DFT results

| Crystal | Space group | Case | Functional | Remark | Result | experiment |
|---|---|---|---|---|---|---|
| orthorhombic perovskite NaSbO3 | - | optimized starting from the Pna2_1 phase | HSE03 | - | computed smallest valence-to-conduction band gap at the same k-point 2.726 eV | NaSbO3 (ilmenite, R-3): band gap 3.6 eV |
| CuO | P42/mmc | -2% uniaxial strain along [110] | PBE | - | lowest zone-center optical phonon frequency (negative if imaginary) 171.4 1/cm | - |
| PtHfSi2 | #26 | -3.6% biaxial (010) strain at constant perpendicular cell length | r2SCAN | - | computed band-gap energy 0.00 eV | - |
| stannite HgCu2GeS4 | #121 | biaxial ε∥ = +2.25%, (001) plane | PBEsol | without LO-TO splitting | highest Γ-point phonon frequency 357 1/cm | - |
| GaInN2 | Pmn21 | Pm order with 50% unlike pairs | GFN1-xTB (tight binding) | - | mean atomic volume 14.9 Å³ per atom | - |
| RbCsCl2 | #123 | biaxial ε∥ = +2%, (001) plane | PBE | - | mean atomic volume 35.8 Å³ per atom | - |
| W2ZnCaO8 | #3 | - | LDA | - | average electron effective mass 3.21 m_e | - |
| CuZrSi2 | #129 | - | r2SCAN | - | computed band-gap energy 0.00 eV | - |
| Sn3N4 | #220 | - | PBEsol | - | heat of formation 0.13 eV per atom | - |
| ReSeTe | #164 | - | LDA | - | electronic density of states near the Fermi level (within about 0.2 eV) 0.738 states/eV per atom | - |
| BaHF | #216 | - | PET-MAD-S 1.6 (machine-learned potential) | without LO-TO splitting | highest Γ-point phonon frequency 760 1/cm | - |
| CdPb3Te4 | #139 | - | PBEsol | - | electronic density of states near the Fermi level (within about 0.4 eV) 0.261 states/eV per atom; energy relative to the ordered P4/mmm structure -2.409 meV/atom | - |